Calculated properties

When the reaction O-La(C5H5)2* + H2O → O-La(C5H5)(OH)* + CpH (co-reactant's ligand exchange; following O-H* + LaCp3 → O-La(C5H5)2* + CpH; the grafted La is bonded to one O and two OH of the surface) on hexagonal La2O3(0001) hydroxylated to 10.0 OH/nm² (1.20 nm² surface cell) is calculated with r2SCAN+rVV10 (remark: the reference surface relaxed to a lower form; the surface rearranged as it relaxed), the zero-point correction to E_a from the adsorbed state is -0.16 eV, the zero-point correction to E_TS, with the separated reactants as the zero of energy is -0.05 eV, the zero-point vibrational contribution to ΔE_ads in the pre-reaction state is 0.11 eV and the zero-point correction to ΔE_rxn, from the separated reactants to the separated products is 0.02 eV.

We ran LAK on r2SCAN geometries on a Ga atom (bonded to 4 O; 3.85 Å from the defect) at interstitial H (charge -1; as a hydroxyl; nearest metals Ga at 2.4 Å, Ga at 2.5 Å, Ga at 2.7 Å, Ga at 3.3 Å and Ga at 3.3 Å) in am-Ga2O3 (remark: such values missed their lab check; a learned potential made the glass; metals trap two of the electrons; includes a lasting rearrangement of the glass) and found that its C_Q(⁷¹Ga) is 13.2 MHz.

We ran r2SCAN+rVV10 on vacancy-compensated Gd-doped ZrO2 in the antipolar Pbca structure, 12.5% Gd on cation sites, 3.12% V_O on O sites (Zr28Gd4O62 SQS supercell, one configuration, matched to the polar phase's (001) plane at 0% biaxial strain, own lowest-energy orientation) (remark: not checked against measurements; 4f levels left out) and found that its calculated band-gap energy (counting any defect levels) is 4.09 eV.

When the H interstitial paired with a Si atom occupying an As lattice site in cubic gallium monoarsenide (ground-state configuration in each charge state) is calculated with HSE06 hybrid DFT, the lowest eigenvalue of the elastic dipole tensor in charge state 0 (positive for lattice expansion) is 3.2 eV, the middle principal value of the elastic dipole tensor P_ij at q = 0 (positive = expands the crystal) is 3.2 eV and the elastic dipole tensor, max. principal value (q = 0, > 0 for expansion) is 6.2 eV.

We ran r2SCAN meta-GGA on a Mg atom occupying a Ga lattice site paired with a Ge atom occupying a Ga lattice site in hexagonal gallium mononitride (charge 0, C1 symmetry, local vibrational mode: the highest of 4, mostly of atoms other than the defect's Mg) (remark: may lie within the host's longitudinal optical band) and found that its fraction of the mode's kinetic energy on one N atom 2.07 Å from the defect Mg atom is 0.62, its fraction of the mode's kinetic energy on one N atom 2.02 Å from the defect Mg atom is 0.04 and its fraction of the mode's kinetic energy on a nearby Ge atom is 0.03.

When the band of the Si-O stretch of O bonded to Hf and Si (mixed with the Hf-O stretch of O bonded to Hf and Si; one mode per cell) at the reacting site before the step O-HfCl3* + tBuOH → O-HfCl2(OtBu)* + HCl (earlier: HfCl4 binds at O-H and loses Cl as HCl) on α-cristobalite SiO2(101) with 4.9 single silanols per nm² (1.6 nm² cell) is calculated with rev-vdW-DF2 (remark: such values missed their lab check in r2SCAN+rVV10), the harmonic frequency is 998 cm^-1.

We ran CCSD(T) with measured sublimation enthalpies on the reaction WH2Cp2(g) + 5 HCHO(g) → W(s) + 5 C2H2(g) + 5 CO(g) + 6 H2(g) and found that its reaction enthalpy at 298 K is 9.01 eV.

We ran PBE0-D3(BJ)//ωB97X-D3(BJ) on the gas-phase protolysis WH2Cp2 + HN(CH3)2 → WH(N(CH3)2)Cp2 + H2 (remark: the same calculation in ωB97M-V missed its lab check on activation energies) and found that its activation enthalpy at 298 K relative to the separated reactants on the singlet surface is 260.0 kJ/mol.

We ran harmonic transition-state theory on RPBE//rev-vdW-DF2 on the reaction NiCp(NO)* → Ni(NO)* + (Cp)* on Al/Ni-terminated NiAl(110) precovered with 4.3 C2H5 per nm² (surface cell area 0.94 nm²) (remark: the layer rearranges into a higher form than its reference, and a lower one may exist; a lower path may have been missed; only an estimate, as no saddle converged; may be too fast, as any rise to the separated fragments isn't counted; the reactant is unbound in this method, so this means little) and found that its lg(k_fwd/s⁻¹) at 200 °C is -7.5, its lg(k_fwd/s⁻¹) at 300 °C is -3.7 and its lg(k_fwd/s⁻¹) at 400 °C is -1.0.

When F on O's site next to Si on Hf's site in HfZrO4 in Pc (polar orthorhombic phase, Hf and Zr in alternate (001) planes, charge -1, at a 4-fold site of O, C1 symmetry, atom: the defect's F, with 1 Hf, 2 Zr and 3 O as neighbours) is calculated with r2SCAN meta-GGA, the highest local vibrational mode (LVM) frequency with only this atom allowed to move is 498 cm^-1, the Einstein wavenumber along the intermediate principal axis (all other atoms fixed) is 330 cm^-1 and the Einstein wavenumber along the softest principal axis (all other atoms fixed) is 231 cm^-1.

We ran ωB97M-V/SMD//B3LYP-D4 on the aqueous cleavage of the Si-Br bond of Si(SiH3)3-Br (a cluster model of silicon after a halogen's etch) by acid hydrolysis with H3O⁺ (4 further explicit waters, etchant at 1 mol/L, associative path) (remark: this method missed its lab check; in ωB97M-V/SMD it lies below a neighboring minimum, so is no barrier from that side; probably too high, as the hydronium must stay beside the bond) and found that its relative Gibbs energy of TS2 (Si-Br cleavage and H transfer, 25 °C, separated reactants = 0) is 41.0 kJ/mol.

When a single Sn adatom at an A step (with a square microfacet) of Os(0001) is calculated with RPBE (remark: the same calculation in r2SCAN+rVV10 missed its lab check on metal adatoms), the atomic adsorption energy at the ascending step edge, relative to the free atom (negative if bound) is -4.893 eV.

We ran r2SCAN meta-GGA on the Mn_Co + O_i defect complex in cubic cobalt metal in Fm-3m, no. 225 (supercell size: 108 sites) and found that its Mn–O distance in the lowest-energy configuration found is 1.94 angstrom.

We ran r2SCAN on HSE06 geometries on a Ga atom occupying an Al lattice site paired with a Cl atom occupying an O lattice site in α-aluminum(III) oxide in R-3c, no. 167 (charge +2, spin 1/2, about C1 symmetry, nucleus: Cl with 3 Al at 2.14 to 2.27 Å and 1 Ga at 2.33 Å, part of the defect, 2.76 Å from the atom with the most spin) and found that its C_Q(³⁵Cl) is 13.6 MHz and its local spin population from Voronoi analysis is 0.006 electrons.

We ran r2SCAN meta-GGA on a Ga atom (bonded to 4 O; 2.37 Å from the defect) at interstitial H (charge -1; as H on metal; nearest metals Zn at 1.6 Å, Ga at 2.1 Å, Ga at 2.4 Å, Zn at 3.0 Å and Zn at 3.1 Å) in amorphous Ga-Zn oxide (Ga:Zn = 1:1) (remark: not checked against measurements; a learned potential made the glass; usually not the lowest form at this charge; without the cell's charged background, about 0.2 eV higher per unit of positive charge; with the core hole its sign may differ) and found that its initial-state contribution to the Ga 1s binding energy shift from the average over Ga atoms in the defect-free film is 0.02 eV and its initial-state Ga 1s core-level shift (CLS) from the same atom's binding energy in the pristine structure is -0.05 eV.

We ran HSE06 hybrid DFT on As on Ge's site next to Si on Ge's site in rutile GeO2 in P42/mnm (charge 0, spin 1/2, about C2v symmetry, nucleus: Ge with 6 O at 1.87 to 1.92 Å, 2.93 Å from the atom with the most spin) (remark: this charge is never the stable one; the isotropic part lacks core polarization) and found that its ⁷³Ge Fermi contact hyperfine interaction is -21.6 MHz and its b(⁷³Ge) (hyperfine tensor with A∥ = a + 2b) is 0.04 MHz.